Calculated properties

Formula & Symmetry & System & experiment & Theory & Surface energy [J/m2] \\
\hline
tetragonal ZnBe31O32(210) surface & #115 & - & - & r2SCAN meta-GGA & 3.13 \\
tetragonal TbPbSn2(110) surface & #123 & - & - & r2SCAN+rVV10 & 0.70 \\
trigonal Ag2Mg7Cd4I18Br6(2-1-11) surface & #149 & - & - & r2SCAN+rVV10 & 0.22 \\
orthorhombic Ga2SbAs(100) surface & #33 & - & - & r2SCAN+rVV10 & 0.66 \\
cubic Fe2CoRh(110) surface & #225 & - & - & r2SCAN meta-GGA & 2.27 \\
tetragonal Rh2Ga9(110) surface & #87 & - & - & r2SCAN meta-GGA & 0.55 \\
triclinic K4ZnSeS2(010) surface & #2 & - & - & r2SCAN meta-GGA & 0.32 \\
orthorhombic ScTaO4(100) surface & #65 & - & - & r2SCAN meta-GGA & 0.65 \\
Sc4HfP5 & P63/mmc & (10-12) surface & - & r2SCAN meta-GGA & 1.35 \\
hexagonal Rb3O(21-30) surface & #193 & - & - & r2SCAN+rVV10 & 0.10 \\
rhombohedral Y2O3(11-20) surface & #167 & - & Y2O3 (cubic, Ia-3): mean surface energy 1.66 J/m² (surface enthalpy) & r2SCAN meta-GGA & 1.51 \\
orthorhombic InGa2SnO6(101) surface & #58 & - & - & r2SCAN meta-GGA & 0.28 \\